First-principles data

an O vacancy with added 2 F near the interface of amorphous Al2O3 on amorphous SiO2, 1.7 Å into the amorphous SiO2 from interface 1 | HISS (remark: one site in one model; includes a wider rearrangement of the stack; involves a charge at which the stack's own anions bond to each other; its depth differs with its charge; the same calculation in HSE06 missed its lab check) | thermodynamic charge-state transition energy (+2/+1) measured from the valence band top of amorphous Al2O3: 1.05 eV